Simulation summary

When thermal ALD of NbSi2 on Si-terminated NbSi2(10-12) from NbH3Cp2, then SiH4 (doses: 10 Pa for 2 s then 100 Pa for 10 s, with 5 s purges) is calculated with a mean-field microkinetic model on rev-vdW-DF2 (worse than guessing on published processes) (remark: this model missed its lab check; the model has no sink for the precursor's carbon, so any that stays limits growth; saturation is unsure, as dense layers rebuild the surface; no growth of NbSi2, with solid SiC favoured; that may be false, as this functional puts deposition too far uphill), the net areal density of Nb atoms added per cycle at 100 °C is 0.00 atoms/nm², the net areal density of Si atoms added per cycle at 100 °C is 0.00 atoms/nm², the net areal density of Nb atoms added per cycle at 200 °C is 0.00 atoms/nm², the net areal density of Si atoms added per cycle at 200 °C is 0.00 atoms/nm², the net areal density of Nb atoms added per cycle at 300 °C is 0.00 atoms/nm² and the net areal density of Si atoms added per cycle at 300 °C is 0.00 atoms/nm².